Computed values

| Crystal | Symmetry | Case | Functional | Remark | σ<sub>true</sub> at first loss of stability (by phonon softening) [GPa] | Nominal tensile strain at the onset of instability [%] |
|---|---|---|---|---|---|---|
| GaSb | F-43m, No. 216 | tensile axis ∥ [111], all other σ<sub>ij</sub> = 0 | r2SCAN | not checked against measurements; approximate; only a few wavevectors were tested | 9.83 | 14.7 |